Within B3LYP-D4/C-PCM, the wet-etch step in which aqueous OH⁻ cleaves SiCl(OH)2-Cl at the Si-Cl bond (3 further explicit waters, etchant at 1 mol/L, direct path with no adduct) (remark: this method missed its lab check) is found to have a Gibbs free energy increase at 25 °C between the two points that define the ωB97M-V barrier of 60.3 kJ/mol.
Within r2SCAN, Cu at the coincidence interface of Ru(0001) with β-Si3N4(0001) (one solute atom per 1.58 nm², matched at 25:3 surface cells, rotated by 30°, Si3N4 strained by 2.6% and 2.6%) (remark: not checked against measurements; an idealized interface, with no sites tried inside the Si3N4; may not be fully relaxed) is found to have a surface segregation energy E_seg^surf relative to substitution in bulk Ru, solute on the Ru fracture surface (negative if bound) of -0.95 eV.
Within LAK with a full core hole on r2SCAN geometries, an O atom (neighbours Ga at 1.98 Å (which has 5 O), In at 2.08 Å (4 O), In at 2.16 Å (6 O), In at 2.32 Å (7 O); 4.0 Å from the defect) at an O vacancy (charge +2; the missing O was bonded to 1 In, 2 Ga and 1 Zn; nearest metals Ga at 2.2 Å, Ga at 2.2 Å, In at 2.3 Å, Zn at 2.7 Å and In at 3.3 Å) in a-InGaZnO4 (remark: such values missed their lab check; a learned potential made the glass) is found to have a shift in the O K-edge absorption threshold with respect to the same atom without the defect of 0.15 eV and an O K-edge XAS spectral centroid relative to that of the same atom in the absence of the defect of 0.12 eV.
Within r2SCAN + a Boltzmann size-effect model, Ti3B4 (Immm, no. 71) ((100) top surface, current in that plane and perpendicular to [010], single crystal with fully diffuse surfaces) (remark: not checked against measurements; its bulk resistivity comes from a calculation that missed its lab check) is found to have a ρ(295 K) of a square wire, w = h = 5 nm of 66.3 μΩ·cm, a ρ(295 K) of a square wire, w = h = 10 nm of 43.1 μΩ·cm and a ρ(295 K) of a square wire, w = h = 20 nm of 30.9 μΩ·cm.
Within r2SCAN+rVV10 with PBEsol's Born charges and ε∞, GeO2 (I4_1/amd, no. 141) (remark: this method missed its lab check) is found to have a static k value (at 0 K) of 10.8.
Mo(CO)5 + HCl → MoHCl(CO)5 (gas phase, oxidative addition) was studied in ωB97X-D3(BJ), where its S(products) − S(reactants) at 298 K and 1 bar equals -131.3 J/(mol K) and its ΔZPVE from reactants to products equals 4.5 kJ/mol.
Within optB86b-vdW on r2SCAN geometries, vacancy-mediated migration of W in Mo (Im-3m, no. 229) (on Mo's site, paired with a vacancy of Mo) (remark: not checked against measurements) is found to have a migration barrier in all three dimensions of 1.42 eV, a maximum saddle-point energy of the dopant-moving jumps, with the lowest dopant–vacancy pair as zero of 1.42 eV and a vacancy–solute binding energy, positive for attraction of 0.00 eV.
the triply charged cation [In(NH3)3(H2O)3]³⁺ in water (octahedral, singlet) was studied in B3LYP-D4/C-PCM with no outer waters, where its O–H bond length for the most positively charged H equals 0.973 Å, its vibrational ZPE equals 495.6 kJ/mol and its number of atoms coordinated to In equals 6.
the gas-phase reaction SiHBr3 → SiBr2 + HBr was studied in CCSD(T)//PBE0-D3(BJ) (remark: the same calculation in ωB97M-V missed its lab check on main-group barriers), where its transition-state enthalpy relative to reactants at 298 K, one step equals 257.7 kJ/mol.
Within r2SCAN+SOC, LuCd2 (P6/mmm, no. 191) (r2SCAN structure) (remark: the lattice has imaginary phonons at 295 K in one or more functionals) is found to have an average Fermi velocity of 7.91 ×10⁵ m/s.
Within one-shot HSE06 on r2SCAN+rVV10 orbitals and geometries, a T-phase (P42/nmc) HfO2 (110) film with 6 layers of metal ions and vacuum on both sides (indexed on a 3.6 × 3.6 × 5.2 Å cell, with 2 NH3 taken up on each face per 26 Å² cell) (remark: not checked against measurements; the film left that phase as it relaxed, and what it became depends on the search; the phase may yet survive in DFT; sensitive to the arrangement of H; the k-mesh can miss a band edge) is found to have a mean IE of the two faces of 4.56 eV.
Within LDA, wurtzite-structure AlN containing 16.7 at.% zinc and 16.7 at.% silicon relative to total cations ((0001) film at +2% biaxial strain, one quasi-random Al32Zn8Si8N48 cell) (remark: not checked against measurements) is found to have a static relative permittivity εr normal to c at constant strain of 9.33 and a static dielectric constant parallel to c at constant strain, ε∥^S of 10.45.
the gas-phase dissociative electron attachment e⁻ + Ga(O)H → GaH + O⁻ was studied in PBE0-D3(BJ)//ωB97X-D3(BJ) (remark: not checked against measurements), where its Eth (thermochemical, 0 K) equals 2.83 eV.
The reaction HBr(g) → HBr(surface, split or whole) on silicon (100) surface, initially bare with p(2×2) buckled dimers, after adsorption of 0.8 × 10¹⁴ HBr molecules/cm² (1.18 nm² cell) was studied in HSE06//r2SCAN+rVV10 (remark: r2SCAN+rVV10 missed its lab check on metals), where its average reaction energy from zero to this coverage equals -2.82 eV.
Randomly located carbon vacancy defects (V_C) in TaC (Fm-3m, no. 225) (2.9 per 100 lattice sites, or 6% of the C sites) was studied in LDA on PBEsol geometries, where its g(EF), electronic density of states per atom at the Fermi level equals 0.31 states/(eV atom).
Within scalar-relativistic r2SCAN, the K–Sr pair (neutral atoms, isolated) (lowest electronic state found, relative to the separate atoms) (remark: not checked against measurements) is found to have an interaction potential at an internuclear distance of 1.2 Å of 70.29 eV, an interaction potential at an internuclear distance of 1.3 Å of 49.97 eV, an interaction potential at an internuclear distance of 1.4 Å of 36.07 eV, an interaction potential at an internuclear distance of 1.5 Å of 26.31 eV, an interaction potential at an internuclear distance of 1.6 Å of 19.35 eV and an interaction potential at an internuclear distance of 1.8 Å of 10.70 eV.
SiMeCl3 adsorbed on Ru(0001), with a quarter layer of O in hcp hollows (2×2) (coverage 0.99 per nm², intact) was studied in r2SCAN+rVV10 (remark: at best metastable, as a reacted form is lower in r2SCAN+rVV10), where its shortest bond from adsorbate Cl to surface Ru equals 2.60 Å, its maximum change in Si–Cl bond length upon adsorption equals 0.059 Å, its maximum change in Si–C bond length upon adsorption equals -0.006 Å and its maximum change in C–H bond length upon adsorption equals 0.001 Å.
the gas-phase reaction RuCp2 + H2 → RuCpH + CpH was studied in transition-state theory on ωB97M(2)//PBE0-D3(BJ) (remark: not checked against measurements; the saddle lies below the separated products; oxidative addition wasn't searched), where its log10 of the pseudo-first-order rate constant in s⁻¹ at 100 Pa of co-reactant and 200 °C equals -31.3, its log10 of the pseudo-first-order rate constant in s⁻¹ at 100 Pa of co-reactant and 300 °C equals -23.9 and its log10 of the pseudo-first-order rate constant in s⁻¹ at 100 Pa of co-reactant and 400 °C equals -18.7.
Within PBEsol, the step edge parallel to [1-10] between (110) terraces of WSi2 (C11b structure, unreconstructed, one layer high, from the vicinal (1 1 -1) surface with terraces 7.8 Å wide, lowest-energy edge termination in PBEsol at midway chemical potentials, whose least coordinated atom is Si with 5 neighbours, with 1 more Si atom per period than the crystal and its terraces would have) (remark: the same calculation in r2SCAN+rVV10 missed its lab check; not converged with the slab's thickness or the k-mesh; the unreconstructed terrace may be unstable against steps) is found to have a ledge energy per edge period with μ at the mean of its pure-element bounds of -129 meV, an E_step per unit length (μ midway between the pure-element limits) of -28.6 meV/Å, a tungsten-rich step-edge formation energy per repeat (μ_W at its pure-element value) of 206 meV and a silicon-rich step-edge formation energy per repeat (μ_Si at its pure-element value) of -465 meV.
Within ωB97M-V//ωB97X-D3(BJ), the gas-phase dissociation Mo(iPr)Cl5 → MoCl5 + iPr (remark: not checked against measurements) is found to have a bond cleavage energy at 0 K of 0.45 eV.
Within PW6B95-D3(BJ)//ωB97X-D3(BJ), the gas-phase abstraction Ru(cymene)(chd) + OH → Ru(cyclo[C(C(CH3)2)CHCHC(CH3)CHCH])(chd) + H2O (chd: 1,3-cyclohexadiene, cymene: p-cymene) (remark: the same calculation in ωB97M-V missed its lab check on activation energies) is found to have an enthalpic barrier at 298 K from infinitely separated reactants along the doublet reaction path of -50.8 kJ/mol.
one B atom on free-standing pristine monolayer h-BN (at the transition state for passing through) was studied in r2SCAN+rVV10 (remark: bonds of the sheet break open; changing places with one of the sheet's atoms may be far easier), where its vertical distance from the central plane of the sheet equals 0.93 Å, its Bader net charge Q_B equals 0.49 e, its magnetic moment in the PAW sphere of B equals 0.09 μB, its nearest-neighbor distance from guest B to sheet N equals 1.32 Å, its shortest distance from the guest B to the sheet's B equals 1.57 Å and its maximum atomic displacement Δr_max within the membrane equals 1.98 Å.
the reaction cyclo[C(CH3)CH2CH2CH2CH]* → cyclo[C(CH3)CH2CH2CHCH]* + H* on Si-terminated PtSi(011) (axes b < a < c) was studied in harmonic transition-state theory on rev-vdW-DF2 (remark: this method missed its lab check on barriers; the saddle is mainly another motion than the bond's breaking), where its log10 of the forward rate coefficient in s⁻¹ at 200 °C equals 1.8, its log10 of the forward rate coefficient in s⁻¹ at 300 °C equals 4.0, its log10 of the forward rate coefficient in s⁻¹ at 400 °C equals 5.4, its log10 of the backward rate constant in site⁻¹ s⁻¹ at 300 °C and unit coverages equals 2.5 and its log10 of the reaction probability per gas-surface collision at 300 °C equals -0.1.
Within transition-state theory on HSE06-D3(BJ)//r2SCAN+rVV10, the reaction C2H5* → H* + C2H4(g) (β-hydride elimination; the group's β H atom goes to a surface P atom that is bonded to its site) at the two atoms of one dimer (In-C2H5 and bare P) on otherwise bare InP(001)-(2×4) with surface heterodimers (2.77 nm² cell) (remark: not checked against measurements) is found to have a log10 of the rate coefficient for crossing the barrier, in s⁻¹, at 400 °C of 6.0, a log10 of the rate coefficient for crossing the barrier, in s⁻¹, at 550 °C of 7.2 and a log10 of the rate coefficient for crossing the barrier, in s⁻¹, at 700 °C of 8.0.